When GeSi2 (Cm) (uniaxial strain ∥ [010]: +1.6%) is calculated with B3LYP (remark: doubtful: the step to a band edge, which was taken from another method's bands, may not hold here), the calculated minimum direct band gap is 1.448 eV.
When Y3In5N8 (Cmm2) ((001) biaxial strain, ε = +2.4%) is calculated with rVV10 (remark: doubtful), the orientationally averaged effective hole mass (harmonic average) is 0.543 m₀.
When bcc iron is calculated with DFT (PBEsol), the density of states within about 0.2 eV of the Fermi energy is 0.946 states/eV per atom, the average electron speed at the Fermi level is 4.164 10⁵ m/s, the electron spin polarization in an energy window around E_F is 44.95 %, the Hill shear modulus is 103.9 GPa, the E_Hill is 269.8 GPa and the C11 is 325.2 GPa. In experiments on Fe (Im-3m), the shear modulus is 82 GPa (α, 293 K), the Young's modulus is 207 GPa (annealed) and the C11 is 241 GPa (α, 298 K).
When Ge2Sb2Te5 (P1) (P1 order with 56% unlike pairs) is calculated with DFT (PBE), the density is 5.938 g cm⁻³, the average nearest-neighbour interatomic distance is 2.875 Å, the lattice constant a is 7.514 Å, the length of lattice vector b is 7.546 Å and the c-axis lattice parameter is 11.39 Å. As measured, Ge2Sb2Te5 (phase not stated) has a density of 6.15 g/cm³ (approximate).
When lanthanum diantimonide (Cmce) ((001) biaxial strain, ε = +2.4%) is calculated with DFT (PBE) (remark: doubtful), the density of states within about 0.4 eV of the Fermi energy is 0.426 states/eV per atom.
When Mg5ZnO6 (P2/m) (+0.75% shear strain between [001] and [100]) is calculated with DFT (PBEsol), the calculated band-gap energy is 3.36 eV.
We ran optB88-vdW on Cu2In5 (I4/mmm) (at 8 gigapascals) and found that its density of states within about 0.2 eV of the Fermi energy is 0.399 states/eV per atom.
When V2HfCN2 (I4/mmm) (using the Zr2HfCN2 cell parameters) is calculated with DFT (PBEsol), the total magnetic moment per atom is 0.42 μ_B/atom.
When ordered In0.75Ga0.125Al0.125N (P3m1) (uniaxial strain ∥ [0001]: -3%) is calculated with DFT (PBEsol), the lattice constant a is 6.924 Å, the c-axis lattice parameter is 5.401 Å, the density is 6.646 g cm⁻³, the average nearest-neighbour interatomic distance is 1.995 Å, the shortest bond length from In to its first coordination sphere is 2.115 Å and the maximum distance from In to its first-shell neighbors is 2.166 Å.
We ran MACE-MPA-0+D3(BJ) (machine-learned potential) on Li7Cu2N3 (R-3m) and found that its formation energy from the elements is -0.42 eV/atom.
We ran r2SCAN+SOC on CoNi3Ge2Si2 (Pm) (shear strain of +4.5% between the [001] and [010] directions) and found that its density of states within about 0.2 eV of the Fermi energy is 0.270 states/eV per atom.
When PtCoSi2 (Pmc21) is calculated with DFT (PBE), the density is 9.569 g cm⁻³, the average nearest-neighbour interatomic distance is 2.309 Å, the lattice constant a is 3.395 Å, the length of lattice vector b is 5.960 Å, the c-axis lattice parameter is 5.320 Å and the mean distance between the cobalt site and the 10 closest atoms is 2.522 Å.